{"formula": "Si(001)-(2×1) with SB steps having rebonded edges and H passivation away from the reaction site", "case": "reaction AsCl3(g) → AsCl2* + Cl* (dissociative adsorption) at two neighbouring rebonded atoms at a step's foot (bare Si and bare Si), 4.73 nm² surface cell", "xc": "RPBE//r2SCAN+rVV10", "remark": "not checked against measurements", "ΔE_ads before reaction (negative if bound) [eV]": -0.49, "reaction energy from separated reactants to product [eV]": -2.46}
{"formula": "a-InGaZnO4 with 6.9 OH/nm²", "case": "reaction O-Hf(NMe2)3* + H2O → O-Hf(NMe2)2(OH)* + HNMe2 (co-reactant's ligand exchange; following O-H* + Hf(NMe2)4 → O-Hf(NMe2)3* + HNMe2; the grafted Hf is bonded to one O and one OH of the surface), 1.16 nm² surface cell", "xc": "r2SCAN+rVV10", "remark": "not checked against measurements; one patch of a glass that a learned potential made", "ΔE_ads before reaction (negative if bound) [eV]": -1.08, "E(separated products, best site found) − E(separated reactants) [eV]": -1.04}